a-InGaZnO4 (cooling rate 3 K/ps), In atom (bonded to 6 O; 3.67 Å from the defect) at an O vacancy (charge +2; the missing O was bonded to 1 In and 2 Ga; nearest metals Ga at 2.2 Å, In at 2.5 Å, Ga at 2.7 Å, Ga at 3.2 Å and In at 3.7 Å) / r²SCAN (remark: such values missed their lab check, which had only other elements; a learned potential made the glass; includes a lasting rearrangement of the glass) / quadrupole coupling C_Q of ¹¹⁵In -189 MHz / field-gradient asymmetry η 0.76